When 6-atom Re nucleus on an Ir(111) substrate (unreacted with the surface) is calculated with RPBE (remark: the same calculation in r2SCAN+rVV10 missed its lab check), the heaped or upright form energy, taken relative to the flat-lying form is 0.63 eV.
We ran r2SCAN+rVV10 on a 4-atom magnesium cluster adsorbed on the hydrogen-passivated 4H-SiC(0001) surface (one H per outermost Si) (unreacted with the surface) (remark: this method missed its lab check; a larger cell may hold a lower, longer shape; the flat form may be barely stable, or a saddle) and found that its heaped or upright form energy, taken relative to the flat-lying form is -0.54 eV.
When 3-atom Fe nucleus on a Cu(100) substrate (unreacted with the surface) is calculated with r2SCAN+rVV10 (remark: this method missed its lab check), the heaped or upright form energy, taken relative to the flat-lying form is 1.37 eV.
We ran r2SCAN+rVV10 on a 3-atom In cluster on bare TiC(100) (unreacted with the surface) (remark: this method missed its lab check) and found that its heaped or upright form energy, taken relative to the flat-lying form is 0.81 eV.
We ran rev-vdW-DF2 on Zn_6 cluster on uncovered β-Si3N4(0001) (unreacted with the surface) (remark: the same calculation in r2SCAN+rVV10 missed its lab check; the surface is metastable, as it has a lower form; the flat form isn't level) and found that its heaped or upright form energy, taken relative to the flat-lying form is 0.63 eV.
We ran rev-vdW-DF2 on a cluster of 6 magnesium atoms on the otherwise adsorbate-free (110) face of rutile TiO2 (unreacted with the surface) (remark: the same calculation in r2SCAN+rVV10 missed its lab check; a larger cell may hold a lower, longer shape; rests on an intact structure that is metastable against reacting with the surface; depends on the slab's thickness) and found that its heaped or upright form energy, taken relative to the flat-lying form is 0.17 eV.
When Sb_2 cluster on the clean NiAl(110) surface (unreacted with the surface) is calculated with RPBE (remark: the same calculation in r2SCAN+rVV10 missed its lab check), the heaped or upright form energy, taken relative to the flat-lying form is 2.38 eV.
We ran HSE06+D3(BJ)//r2SCAN+rVV10 on In_6 on bare Si(100)-p(2×2) with tilted (buckled) dimers (unreacted with the surface) (remark: the same calculation in r2SCAN+rVV10 missed its lab check; the flat form isn't level) and found that its heaped or upright form energy, taken relative to the flat-lying form is 1.25 eV.
When a 3-atom Cu cluster on bare monoclinic WO3(001) (unreacted with the surface) is calculated with r2SCAN+rVV10 (remark: this method missed its lab check), the heaped or upright form energy, taken relative to the flat-lying form is 0.80 eV.
We ran r2SCAN+rVV10 on a 3-atom Bi cluster on bare ZrN(100) (unreacted with the surface) (remark: this method missed its lab check; the program warned about an electronic state) and found that its heaped or upright form energy, taken relative to the flat-lying form is 1.24 eV.
When Bi_6 cluster on the clean MgO(100) surface (unreacted with the surface) is calculated with rev-vdW-DF2 (remark: the same calculation in r2SCAN+rVV10 missed its lab check; the flat form isn't level), the heaped or upright form energy, taken relative to the flat-lying form is -1.55 eV.
We ran HSE06+D3(BJ)//r2SCAN+rVV10 on a 1T-SnS2-monolayer-supported Au6 cluster (unreacted with the surface) (remark: the same calculation in r2SCAN+rVV10 missed its lab check) and found that its heaped or upright form energy, taken relative to the flat-lying form is 0.12 eV.
When a 1T-PtSe2-monolayer-supported Bi4 cluster (unreacted with the surface) is calculated with HSE06+D3(BJ)//r2SCAN+rVV10 (remark: the same calculation in r2SCAN+rVV10 missed its lab check), the heaped or upright form energy, taken relative to the flat-lying form is -1.22 eV.
When the Rh_6 cluster on α-cristobalite SiO2(101) (2.4 OSiMe3/nm², 2.4 OH/nm²) (unreacted with the surface) is calculated with HSE06+D3(BJ)//r2SCAN+rVV10 (remark: the same calculation in r2SCAN+rVV10 missed its lab check; may include a change of the surface itself; an atom lies within the surface; rests on an intact structure that is metastable against reacting with the surface; the flat form isn't level), the heaped or upright form energy, taken relative to the flat-lying form is -2.20 eV.
We ran RPBE on Mn4 cluster adsorbed on the bare WC(0001) surface with W termination (unreacted with the surface) (remark: the same calculation in r2SCAN+rVV10 missed its lab check) and found that its heaped or upright form energy, taken relative to the flat-lying form is 0.92 eV.
We ran DFT-PBEsol on a 6-atom Al cluster on θ-TaN(0001), with a full layer of NH in the places of the next N (unreacted with the surface) (remark: the same calculation in r2SCAN+rVV10 missed its lab check; rests on an intact structure that is metastable against reacting with the surface; the flat form may be barely stable, or a saddle; an idealized termination) and found that its heaped or upright form energy, taken relative to the flat-lying form is -2.88 eV.